As measured, V2O5 (Pmmn) has a cohesive energy of 5.68 eV per atom (atomization enthalpy at 298 K, from measured heats, thermochemical cycle). As measured, V2O5 (orthorhombic, Pmmn) has a density of 3.35 g/cm³.
Task: estimate the r2SCAN+rVV10 result for β-V2O5 in P21/m.
Answer: ρ_calc 3.87 g cm⁻³, ΔE vs. competing phases 16 meV atom⁻¹ and cohesive energy 5.94 eV per atom

Q: What does TASK give for AgZn2GaS4 in Pmn21?
A: The computed TASK lowest direct band gap minus fundamental band gap is 0.00 eV.